According to PBEsol+U, CuInO2 (P3m1, trigonal) (ε_biax = -0.75% in the (0001) plane) has a near-Fermi-level density of states (DOS, window half-width ≈ 0.2 eV) of 0.371 states/eV per atom and a mean carrier speed at the Fermi energy of 1.914 10⁵ m/s. According to EAM (force field), L11 AgPt has an atomic volume of 15 Å^3/atom. According to r²SCAN, AgCuIn2Ni2 (Amm2, orthorhombic) (remark: doubtful: it includes the strain energy of another functional's geometry) has an E_form of 0.0 eV atom⁻¹. At the PET-OMAD-S (machine-learned potential) level, ordered W0.25Mo0.75 (Cmmm, orthorhombic) (remark: without LO-TO splitting) shows a highest optical phonon frequency at Γ of 251 cm-1.